Computed values

- Ru(0001) slab with an ordered (2×2) overlayer of O adatoms in threefold hcp positions (¼ monolayer), Si atom (in C3H7ClSi; bonded to C and Cl, and to O and Ru of the surface) of reacted Si(nPr)Cl3 (split into C3H7ClSi (on O and Ru) and 2 × Cl (on Ru)), coverage 0.99 × 10¹⁴ cm⁻²: PBEsol ΔSCF on r2SCAN+rVV10 geometries (remark: its lab check passed, but had no case like this; other products may be lower) Si 2p3/2 binding energy (referenced to the Fermi level, calibrated to one measured line) 100.29 eV
- (111) face of silicon in which each topmost atom carries one CH₃, surface Si atom (bonded to 4 Si; 2.7 Å below the surface's top heavy atom; one of 9 alike): HSE06 ΔSCF on r2SCAN+rVV10 geometries Si 2p3/2 BE (vs. E_vac, one-point calibration to experiment) 103.05 eV, ΔBE(Si 2p3/2) vs. the substrate peak -0.10 eV
- α-cristobalite SiO2(101) with 4.9 Si-CH3 per nm²: HSE06 ΔSCF on r2SCAN+rVV10 geometries (remark: its lab check passed, but had no case like this) silicon 2p3/2 ionisation energy (interior line, approx. 4 Å below the surface, relative to vacuum, calibrated against a single measured line) 107.46 eV, oxygen 1s ionisation energy (interior line, approx. 4 Å below the surface, relative to vacuum, calibrated against a single measured line) 536.75 eV
- clean NiSi(010) surface (indexed in Pnma with b as the shortest axis), surface Si atom (bonded to 4 Ni and Si, and to B of the adsorbate; 0.1 Å above the adsorbate-free surface's top heavy atom) beside reacted BCl3 (split into BCl2 (on Ni and Si) and Cl (on Si)), coverage 0.89 × 10¹⁴ cm⁻²: RPBE ΔSCF on r2SCAN+rVV10 geometries (remark: its lab check passed, but had no case like this; the thin slab distorts; the surface is metastable, as it has a lower form; other products may be lower) Si 2p3/2 binding energy (referenced to the Fermi level, calibrated to one measured line) 98.97 eV, ΔBE(Si 2p3/2) vs. the substrate peak -0.71 eV
- bare (0001) β-Si₃N₄, surface Si atom (bonded to 3 N, and to Cl of the adsorbate; 0.2 Å below the adsorbate-free surface's top heavy atom) beside reacted SiH2Cl2 (split into ClH2Si (on N and Si) and Cl (on Si)), coverage 0.67 × 10¹⁴ cm⁻²: r2SCAN ΔSCF on r2SCAN+rVV10 geometries (remark: its lab check passed, but had no case like this; the surface is metastable, as it has a lower form; other products may be lower) Si 2p3/2 core ionization energy (relative to the vacuum level of the surface with no adsorbate, calibrated using one experimental peak) 107.96 eV, ΔBE(Si 2p3/2) vs. the substrate peak 1.15 eV, Si 2p3/2 CLS in the initial-state approximation, relative to the substrate peak 1.11 eV, relaxation contribution to the Si 2p3/2 chemical shift with respect to the substrate peak 0.04 eV
- bare NiAl(110), Si atom (bonded to 4 F, and to Ni of the surface) of intact adsorbed SiF4, coverage 1.08 per nm²: PBEsol ΔSCF on r2SCAN+rVV10 geometries (remark: its lab check passed, but had no case like this; partly dissociated, with a bond stretched by over 18%) Si 2p3/2 binding energy (referenced to the Fermi level, calibrated to one measured line) 101.98 eV
- OH-terminated m-ZrO₂(1̄11) (4.5 bridging OH nm⁻²), Si atom (bonded to N and 3 C) of intact adsorbed SiMe3(NMe2), coverage 0.75 × 10¹⁴ cm⁻²: PBEsol ΔSCF on r2SCAN+rVV10 geometries (remark: its lab check passed, but had no case like this; a bond of the surface opens) Si 2p3/2 core ionization energy (relative to the vacuum level of the surface with no adsorbate, calibrated using one experimental peak) 105.58 eV
- clean RuAl(110), Si atom (bonded to H and 3 N) of intact adsorbed SiH(NMe2)3, coverage 1.00 × 10¹⁴ cm⁻²: r2SCAN ΔSCF on r2SCAN+rVV10 geometries (remark: its lab check passed, but had no case like this; at best metastable, as a reacted form is lower; the hole is probably overscreened in this small cell) Si 2p3/2 binding energy (referenced to the Fermi level, calibrated to one measured line) 101.93 eV
- hydroxylated monoclinic HfO2(-111), with 2.3 terminal OH and 2.3 bridging OH per nm², Si atom (in ClSi; bonded to Cl, and to 2 O of the surface) of reacted SiCl2 (split into ClSi (on Hf and O) and Cl (on Hf)), coverage 0.76 per nm²: HSE06 ΔSCF on r2SCAN+rVV10 geometries (remark: its lab check passed, but had no case like this; other products may be lower) Si 2p3/2 core ionization energy (relative to the vacuum level of the surface with no adsorbate, calibrated using one experimental peak) 106.79 eV
- GaN(101̄0) with 1 ML of NH₂ on Ga and 1 ML of H on N (1 ML = one per top-layer atom of that element), Si atom (in C3H9Si; bonded to 3 C, and to N of the surface) of the adsorbed product of the step N-H* + SiMe3(NMe2) → N-SiMe3* + HNMe2, coverage 1.01 × 10¹⁴ cm⁻²: PBEsol ΔSCF on r2SCAN+rVV10 geometries (remark: its lab check passed, but had no case like this; the product may have lower forms) Si 2p3/2 core ionization energy (relative to the vacuum level of the surface with no adsorbate, calibrated using one experimental peak) 104.57 eV
- AlN(0001) with 3/4 ML of F (1 ML = one per top-layer Al atom), Si atom (in Cl3Si; bonded to 3 Cl, and to F of the surface) of reacted SiCl4 (split into Cl3Si (on F) and Cl (on Al)), coverage 1.00 × 10¹⁴ cm⁻²: HSE06 ΔSCF on r2SCAN+rVV10 geometries (remark: its lab check passed, but had no case like this; the slab has an unscreened polarization field; the slab's own field lowers the top's lines by roughly 0.55 eV against the substrate's; other products may be lower) Si 2p3/2 core ionization energy (relative to the vacuum level of the surface with no adsorbate, calibrated using one experimental peak) 111.07 eV
- Si0.5Ge0.5(100), with OH on each dimer's Si and H on its Ge, on alternate sides of the row: r2SCAN ΔSCF on r2SCAN+rVV10 geometries (remark: one random arrangement of the alloy) silicon 2p3/2 ionisation energy (interior line, approx. 6 Å below the surface, relative to vacuum, calibrated against a single measured line) 103.64 eV
- Ge(100)-(2×1) with one OH and one H coadsorbed on each dimer in a non-alternating arrangement along the row, Si atom (in SiH3; bonded to 3 H, and to O of the surface) of the adsorbed product of the step O-H* + SiH3(NiPr2) → O-SiH3* + HNiPr2, coverage 0.78 × 10¹⁴ cm⁻²: PBEsol ΔSCF on r2SCAN+rVV10 geometries (remark: its lab check passed, but had no case like this; the product may have lower forms) Si 2p3/2 core ionization energy (relative to the vacuum level of the surface with no adsorbate, calibrated using one experimental peak) 105.54 eV
- clean Rh(111), Si atom (in C2H6Si; bonded to 2 C, and to 3 Rh of the surface) of reacted SiMe3Cl (split into C2H6Si (on Rh), CH3 (on Rh) and Cl (on Rh)), coverage 1.01 × 10¹⁴ cm⁻²: PBEsol ΔSCF on r2SCAN+rVV10 geometries (remark: its lab check passed, but had no case like this; other products may be lower) Si 2p3/2 binding energy (referenced to the Fermi level, calibrated to one measured line) 99.35 eV
- bare CoSi2(111), ending in a Si-Co-Si trilayer, surface Si atom (bonded to 3 Co and 2 Si, and to C of the adsorbate; level with the adsorbate-free surface's top heavy atom) beside intact adsorbed W(CO)6, coverage 0.91 per nm²: PBEsol ΔSCF on r2SCAN+rVV10 geometries (remark: its lab check passed, but had no case like this; partly dissociated, with a bond stretched by over 18%; at best metastable, as a reacted form is lower) Si 2p3/2 binding energy (referenced to the Fermi level, calibrated to one measured line) 99.31 eV, ΔBE(Si 2p3/2) vs. the substrate peak -0.26 eV
- clean W(110), Si atom (in SiH; bonded to H, and to 3 W of the surface; one of 2 alike) of reacted Si2H6 (split into 2 × SiH3 (on W)), coverage 0.88 × 10¹⁴ cm⁻²: RPBE ΔSCF on r2SCAN+rVV10 geometries (remark: its lab check passed, but had no case like this; other products may be lower) Si 2p3/2 binding energy (referenced to the Fermi level, calibrated to one measured line) 99.81 eV
- (0001) face of SiC (4H polytype) bearing one OH per uppermost Si atom, surface Si atom (bonded to 3 C, and to O of the adsorbate; 1.7 Å below the adsorbate-free surface's top heavy atom) beside reacted atomic O (turned into HO2 (with OH from the slab, on Si)), coverage 1.02 × 10¹⁴ cm⁻²: r2SCAN ΔSCF on r2SCAN+rVV10 geometries (remark: an idealized termination; other products may be lower) Si 2p3/2 core ionization energy (relative to the vacuum level of the surface with no adsorbate, calibrated using one experimental peak) 105.74 eV, ΔBE(Si 2p3/2) vs. the substrate peak 0.41 eV, Si 2p3/2 CLS in the initial-state approximation, relative to the substrate peak 0.11 eV, relaxation contribution to the Si 2p3/2 chemical shift with respect to the substrate peak 0.30 eV
- bare TiN(100), Si atom (in ClH2Si; bonded to 2 H and Cl, and to Ti of the surface) of reacted SiH2Cl2 (split into ClH2Si (on Ti) and Cl (on Ti)), coverage 0.86 per nm²: RPBE ΔSCF on r2SCAN+rVV10 geometries (remark: its lab check passed, but had no case like this; other products may be lower) Si 2p3/2 binding energy (referenced to the Fermi level, calibrated to one measured line) 100.17 eV
- bare cubic TaN(100), distorted, Si atom (bonded to 4 H, and to N of the surface) of intact adsorbed SiH4, coverage 0.65 per nm²: RPBE ΔSCF on r2SCAN+rVV10 geometries (remark: its lab check passed, but had no case like this; the thin slab distorts; the surface is metastable, as it has a lower form; the slab is probably too thin, so it may be 0.4 eV off; at best metastable, as a reacted form is lower) Si 2p3/2 binding energy (referenced to the Fermi level, calibrated to one measured line) 101.45 eV
- a-Al₂O₃ (7.2 OH/nm²), Si atom (in Br3Si; bonded to 3 Br, and to O of the surface) of reacted SiBr4 (split into Br3HOSi (with OH from the slab, with no bond to the surface) and Br (on Al)), coverage 0.90 × 10¹⁴ cm⁻²: r2SCAN ΔSCF on r2SCAN+rVV10 geometries (remark: its lab check passed, but had no case like this; one small patch, and a learned potential made the glass; the surface is metastable, as it has a lower form; other products may be lower) Si 2p3/2 core ionization energy (relative to the vacuum level of the surface with no adsorbate, calibrated using one experimental peak) 108.15 eV
- clean Mo(110), Si atom (in C2H6Si; bonded to 2 C, and to 3 Mo of the surface) of the adsorbed product of the step SiMe3* → SiMe2* + Me* (earlier: SiMe3(NMe2) dissociates at its bond to NMe2), coverage 0.89 × 10¹⁴ cm⁻²: PBEsol ΔSCF on r2SCAN+rVV10 geometries (remark: its lab check passed, but had no case like this; the product may have lower forms) Si 2p3/2 binding energy (referenced to the Fermi level, calibrated to one measured line) 99.40 eV
- Ir(111), with a quarter layer of O in fcc hollows (2×2), Si atom (in Cl2Si; bonded to 2 Cl, and to O and Ir of the surface) of reacted SiHCl3 (split into Cl2Si (on Ir and O), H (on O) and Cl (on Ir)), coverage 0.98 per nm²: r2SCAN ΔSCF on r2SCAN+rVV10 geometries (remark: its lab check passed, but had no case like this; other products may be lower) Si 2p3/2 binding energy (referenced to the Fermi level, calibrated to one measured line) 101.38 eV